Calculated properties

Br2 Cl1 Cs2 I3 Pb1 (#42)
functional: GGA-PBEsol
energy of formation: -1.17 eV/atom

silver aluminum oxide AgAlO$_2$ (#122)
functional: GGA-PBEsol
energy of formation: -1.88 eV/atom

TaNbPd10 (C2/m)
functional: DFT-LDA
remark: doubtful: it includes the strain energy of another functional's geometry
energy of formation: -0.39 eV/atom

Al3 As1 P2 (#119)
functional: WC
energy of formation: -0.55 eV/atom

Ge2 S2 Sn1 Te1 (#156)
functional: rev-vdW-DF2
energy of formation: -0.35 eV/atom

intermetallic TaZnGa$_2$ (#123)
functional: RPA@r²SCAN
energy of formation: -0.10 eV/atom

intermetallic Pd$_2$Zn$_3$ (#164)
functional: PET-OMat-S (machine-learned potential)
energy of formation: -0.38 eV/atom

Ge1 P1 Tl1 (#156)
functional: optPBE-vdW
energy of formation: 0.18 eV/atom